Crystal & Symmetry & Case & Method & Remark & Result \\
\hline
bare Cu(110) surface & - & surface Cu atom (bonded to H and 7 Cu, and to Si of the adsorbate; 0.1 Å above the adsorbate-free surface's top heavy atom; one of 3 alike) beside the adsorbed product of the step SiH4 → SiH3* + H*, surface coverage 0.93 nm⁻² & r²SCAN on r²SCAN+rVV10 geometries & the product may have lower forms & Bader charge on Cu in the ground state 0.06 e; net Bader charge of the core-ionized copper atom, core-hole charge included 0.54 e; max–min spread in initial-state Cu 2p3/2 chemical shifts among like atoms 0.32 eV \\
cuprite (Cu2O) & - & pair made of a chlorine dopant on an oxygen site and a zinc dopant on a copper site (Cl_O–Zn_Cu), charge 0, atom: Cu with 1 O at 1.93 Å, 1 Zn at 2.36 Å, 2 Cu at 2.47 to 2.58 Å and 1 Cl at 2.51 Å, 1.7 Å from the defect & r2SCAN & - & ground-state Bader charge of Cu 0.34 e; Bader charge difference Δq of Cu (defective minus pristine crystal) -0.21 e \\
TaN & P-6m2, no. 187 & (10-10) cleavage through a layer of substitutional Cu on Ta sites, WC prototype, 2.95 Cu/nm², i.e. 1 per 4 primitive 2D cells, no net cell charge, cleavage between planes spaced 1.70 Å, N-terminated versus Ta-terminated faces, Cu on the Ta-terminated face after relaxation & r2SCAN & r2SCAN probably overstates the clean faces' magnetism & net Bader charge of copper 0.26 e; shortest Cu-N interatomic distance 2.284 Å; height of copper relative to the outermost substrate atom -0.77 Å \\
RuAl & Pm-3m, no. 221 & copper dopant on a ruthenium site (Cu_Ru), CsCl-type, supercell with 108 lattice sites & r2SCAN & - & net Bader charge of copper -0.72 e; shortest Cu-Al interatomic distance 2.64 Å; off-center displacement of Cu 0.00 Å; nearest-neighbour coordination of copper 14; Ω_rel -0.8 Å^3; average principal value of the force-dipole tensor -1.0 eV \\